Computed values

Within PET-OMat-S (machine-learned potential), the W_{Ti} defect (site 1 of 3) in trigonal HfTi3C2As2 (P3m1, #156) (on 1 of 12 sublattice sites) is found to have a substitutional energy of 1.33 eV. The C_{B} defect in trigonal YNi3AuB (P-31m, #162) (on 1 of 6 sublattice sites) was studied in r²SCAN, where its substitutional energy equals 1.07 eV. The As_{Te} defect in tetragonal CuZn2GaTe4 (I-42m, #121) (on 1 of 20 sublattice sites) was studied in HSE (remark: doubtful), where its substitutional energy equals 1.27 eV. The Na_{Sr} defect (next to 12 Al and 4 Sr) in trigonal Sr3CaAl8 (P3m1, #156) (on 1 of 9 sublattice sites) was studied in PET-MAD-S 1.6 (machine-learned potential), where its substitutional energy equals 0.79 eV. Within HSE, the Cd_{Bi} defect in monoclinic ScTl2BiS4 (P2/m, #10) (on 1 of 4 sublattice sites) (remark: doubtful: it includes the strain energy of another functional's geometry) is found to have a substitutional energy of 0.49 eV. Within GGA-PBEsol, Al substituting for Ni in Co2NiAg (P4/mmm) (1 in 8) (remark: doubtful) is found to have a substitutional energy of -1.04 eV. The Zr_{V} defect in trigonal VNbCSn (P-3m1, #164) (on 1 of 8 sublattice sites) was studied in PET-OMat-S (machine-learned potential), where its substitutional energy equals -0.53 eV. Within GGA-PBEsol, the Cr_{Ti} defect (site 1 of 2) in rhombohedral Ti4NbC3N2 (R-3m, #166) (on 1 of 16 sublattice sites) is found to have a substitutional energy of 2.59 eV. The Ge_{V} defect in CsCl-type VRu (on 1 of 16 sublattice sites) was studied in r²SCAN (remark: doubtful), where its substitutional energy equals -1.54 eV. The Mg_{Al} defect in Zr3AlC2 MAX phase (on 1 of 6 sublattice sites) was studied in GGA-PBEsol, where its substitutional energy equals 1.01 eV. Within r²SCAN, the Al_{Zr} defect (site 2 of 2) in monoclinic Zr2Ta2WC5 (Cm, #8) (on 1 of 6 sublattice sites) is found to have a substitutional energy of 2.90 eV. The P_{As} defect in cubic RuPdAs (F-43m, #216) (on 1 of 16 sublattice sites) was studied in r²SCAN, where its substitutional energy equals -0.81 eV. The Mg_{Na} defect in trigonal NaGaSi (P-3m1, #164) (on 1 of 18 sublattice sites) was studied in PET-MAD-S 1.6 (machine-learned potential), where its substitutional energy equals 0.78 eV. The Ge_{Ga} defect in tetragonal Ga4NPAs2 (I-42m, #121) (on 1 of 16 sublattice sites) was studied in GGA-PBEsol (remark: doubtful), where its substitutional energy equals 1.06 eV. The N_{S} defect in tetragonal Rb2TaSCl5 (I4mm, #107) (on 1 of 4 sublattice sites) was studied in MACE-MPA-0 (machine-learned potential), where its substitutional energy equals 1.62 eV. Within r2SCAN+rVV10, the Cd_{Sn} defect in cubic Cu4ZnSn (F-43m, #216) (on 1 of 4 sublattice sites) (remark: doubtful) is found to have a substitutional energy of 0.30 eV. Within r2SCAN+D4, the Te_{Sb} defect (site 2 of 3) in trigonal SbS (P-3m1, #164) (on 1 of 18 sublattice sites) (remark: doubtful: the cells may differ in a second way, such as a distortion that only some of them made, so their differences needn't come from the stated change) is found to have a substitutional energy of 0.79 eV. The Mo_{V} defect in tetragonal VRu2Si (P4/mmm, #123) (on 1 of 8 sublattice sites) was studied in SevenNet-l3i5 (machine-learned potential) (remark: doubtful: it relaxed to a cell whose proportions differ from the given one's by over 8%), where its substitutional energy equals 0.81 eV. The I_{Se} defect (next to 3 Cd and 1 Hg) in monoclinic Cd4Hg3S5Se2 (Cm, #8) (on 1 of 6 sublattice sites) was studied in GAM, where its substitutional energy equals 0.07 eV. The Ge_{C} defect in rhombohedral Sc2C3N6 (R-3c, #167) (on 1 of 12 sublattice sites) was studied in DFT-LDA (remark: doubtful: it includes the strain energy of another functional's geometry), where its substitutional energy equals 2.35 eV. Within GGA-PBEsol, Ti substituting for W in Co2WSi2 (I4/mmm) (1 in 5) is found to have a substitutional energy of -2.55 eV. Within r2SCAN+D3(BJ)+SOC, the Au_{Zn} defect (site 2 of 2) in beta-zinc diphosphide (P2_1/c, #14) (on 1 of 16 sublattice sites) (remark: doubtful) is found to have a substitutional energy of 1.01 eV. Within TM, the Co_{Pt} defect in tetragonal SrPt2GaAl (I-4m2, #119) (on 1 of 10 sublattice sites) (remark: doubtful: it includes the strain energy of another functional's geometry) is found to have a substitutional energy of 1.85 eV. Re substituting for Si (4-fold site) in BaSi4O9 (P-6c2) (1 in 8) was studied in MS1 (remark: doubtful: it includes the strain energy of another functional's geometry), where its substitutional energy equals 7.44 eV.